Computed values

TASK predicts that interstitial H near the interface of SiO2 on Si0.75Ge0.25(001) strained to Si (1.9 Å deep in the amorphous SiO2 measured from interface #2, number of bonds: 1 to O for charge +1 e, 1 to Si for charge -1 e) (remark: one site in one model; shallow levels aren't counted; a lower state of another sort isn't counted; its depth differs with its charge) has a preferred charge state in the p-type limit (Fermi level at the Si0.75Ge0.25 VBM) of 1 e and a q (EF at Si0.75Ge0.25 CBM) of -1 e.
HSE06 gives a Si dangling bond (backed by two Ge and one Si) with B in place of the Si near the interface of HfO2/SiO2 on Si0.75Ge0.25(001) strained to Si (0.6 Å into the Si0.75Ge0.25 from interface 4, lower (001) face of Si0.75Ge0.25 against SiO2) (remark: one site in one model; shallow levels aren't counted) a preferred charge state in the p-type limit (Fermi level at the Si0.75Ge0.25 VBM) of 0.00 e and a q (EF at Si0.75Ge0.25 CBM) of -1 e.